formula & case & functional & Mo-N separation at the saddle point for the dissociating bond [Å] & modulus of the imaginary harmonic frequency of the transition structure on a rigid slab [1/cm] & q$_{Bader}$(ads) at the TS [e] & zero-point energy contribution to the forward activation barrier [eV] \\
\hline
reaction Mo((CH3)3CN)2(N(CH3)2)2* → Mo((CH3)3CN)2(N(CH3)2)* + N(CH3)2* on Mo(110) precovered with 4.6 NH per nm² & periodic surface cell of 1.75 square nanometres & rev-vdW-DF2 & 2.64 & 202 & -1.75 & -0.03 \\
formation of Mo(PF$_{3}$)* and NH$_{3}$* from Mo(NH$_{3}$)(PF$_{3}$)* on the Mo/N-terminated (001) facet of β-phase Mo$_{2}$N & - & rev-vdW-DF2 & 2.53 & 110 & -0.10 & -0.04 \\